Simulation summary

crystal  space group  case  method  remark  highest-frequency Γ mode without LO–TO splitting [cm⁻¹]
ordered In0.75Ga0.25As  P-43m  using the In3GaSb4 cell parameters  DFT (LDA)  doubtful; without LO-TO splitting  159
HgZnSe2  P3m1  -  DFT-r2SCAN  without LO-TO splitting  208
PbCaH4  Pmn21  -  PET-OMat-S (machine-learned potential)  without LO-TO splitting  1003
ZrSnH2  Pmm2  -  PET-OMat-S (machine-learned potential)  doubtful: it relaxed to a cell whose proportions differ from the given one's by over 8%; without LO-TO splitting  1546